With DFT-PBEsol, we obtain for GeTi2O6 (space group C2) a computed smallest direct gap of 3.863 eV.
Calculations on PbFCl-type CaClF with GLLB-SC yield a computed smallest direct gap of 9.742 eV.